Compound  Case  Theory  Minimum Se–F interatomic distance in charge state +1 [Å]  Displacement of Se from the lattice site in charge state +1 [Å]  Minimum Se–Al interatomic distance in charge state 0 [Å]  Displacement of Se from the lattice site in charge state 0 [Å]  Minimum Se–Al interatomic distance in charge state -1 [Å]  Displacement of Se from the lattice site in charge state -1 [Å]
alpha-aluminum fluoride  Se on the F site (Se_F)  HSE  2.08  1.04  2.30  0.84  2.24  0.86